Computed values

Hf2InN (hafnium indium nitride) (P63/mmc), (20-21) face
functional: DFT (r2SCAN)
E_surf: 1.63 J m-2

Sr23BeHf4O32 (Cmmm), (110) surface
functional: DFT (r2SCAN)
remark: perhaps lowered by a distortion
E_surf: 0.60 J m-2